compound	symmetry	case	theory	remark	result
rhombohedral LiNbO₃	R3c	point defect Pd_Nb	HSE06	this charge state isn't settled	distance from the Pd atom to its nearest neighbour, O (charge +7) 1.87 Å; displacement of the Pd atom from the lattice site (charge +7) 0.51 Å; distance from the Pd atom to its nearest neighbour, O (charge +6) 1.87 Å; displacement of the Pd atom from the lattice site (charge +6) 0.48 Å
monoclinic HfO₂	P2₁/c	point defect Be_Hf, q = 0	r2SCAN	such values missed their lab check; metastable, as the same atoms form a lower defect	initial-state O 1s binding-energy shift from the perfect crystal (one atom 2.7 Å from the defect's centre, the higher in value of 2 sorts there) -0.45 eV; initial-state O 1s binding-energy shift from the perfect crystal (mean over 2 atoms 3.4 Å from the defect's centre, the lower in value of 2 sorts there) -0.04 eV; initial-state O 1s binding-energy shift from the perfect crystal (one atom 3.4 Å from the defect's centre, the higher in value of 2 sorts there) 0.06 eV; initial-state O 1s binding-energy shift from the perfect crystal (one atom 4.2 Å from the defect's centre) 0.22 eV; initial-state O 1s binding-energy shift from the perfect crystal (one atom 5.8 Å from the defect's centre, the lower in value of 2 sorts there) -0.16 eV; initial-state O 1s binding-energy shift from the perfect crystal (one atom 5.8 Å from the defect's centre, the higher in value of 2 sorts there) 0.25 eV
cubic ordered Ga₀.₂₅Al₀.₇₅P	P-43m	point defect Ruᵢ, ordered alloy	DD-RSH-CAM	-	distance from the Ru atom to its nearest neighbour, Al (charge +2) 2.54 Å; distance from the Ru atom to its nearest neighbour, Al (charge +1) 2.50 Å; distance from the Ru atom to its nearest neighbour, Al (charge 0) 2.48 Å; distance from the Ru atom to its nearest neighbour, P (charge -2) 2.48 Å
hydroxylated α-Al₂O₃(0001) surface with 15.3 bridging OH groups per nm²	-	surface O atom (bonded to H and 2 Al, and to In of the adsorbate; donating 2 H bonds to O; 0.2 Å above the adsorbate-free surface's top heavy atom) beside intact adsorbed In(acac)3, adsorbed at an areal density of 0.73/nm²	HSE06 ΔSCF on r2SCAN+rVV10 geometries	its lab check passed, but had no case like this	core-level O 1s binding energy (from the vacuum level of the adsorbate-free surface, calibrated to one measured line) 536.06 eV; core-level O 1s binding-energy shift (relative to the substrate's own line) 1.91 eV
O vacancy holding one H in amorphous Sn-Zn oxide (Sn:Zn = 1:1)	-	q = -1, d(H–Zn) = 1.75 Å, d(H–Sn) = 1.79 Å, d_min(H···O) = 2.66 Å	r2SCAN	a learned potential made the glass; this method's wavenumbers just missed their lab check	highest harmonic wavenumber of H 1678 cm-1; Bader charge of H -0.45 e
H-terminated Si(110) except at the reaction site	-	reaction SiH2Cl2(g) → SiH2Cl* + Cl* (dissociative adsorption) at two top atoms that face each other across a trough (bare Si and bare Si), A = 1.25 nm² per surface cell	transition-state theory on rev-vdW-DF2//r2SCAN+rVV10	r2SCAN+rVV10 missed its lab check on barriers; a lower path may exist	log10 of the rate of crossing the barrier in s⁻¹ (from the gas at 1 Torr, per free site, 400 °C) 2.0; log10 of the rate of crossing the barrier in s⁻¹ (from the gas at 1 Torr, per free site, 600 °C) 2.0; log10 of the rate of crossing the barrier in s⁻¹ (from the gas at 1 Torr, per free site, 800 °C) 2.0; log10 of the rate of crossing the barrier in s⁻¹ (from the gas at 1 Torr, per free site, 1000 °C) 2.0; log10 of the rate constant of crossing the barrier in s⁻¹ (from the adsorbed state, 400 °C) 10.5; log10 of the rate constant of crossing the barrier in s⁻¹ (from the adsorbed state, 600 °C) 10.7
an adlayer of Al(CH3) on Al-terminated NiAl(100)	-	1.0 nm² cell	optB88-vdW//rev-vdW-DF2	not checked against measurements; at best metastable in rev-vdW-DF2; a forced packing, past saturation	mean formation energy per adsorbate (11.0 per nm², against Al(s), CH4(g) and H2(g)) 0.44 eV
trigonal Ni₂Al₃	P-3m1	vacancy-mediated Cu diffusion, substitutional on the Ni site, paired with V_Ni	RPBE on r2SCAN geometries	not checked against measurements	solute-vacancy binding energy (positive if they attract) 0.04 eV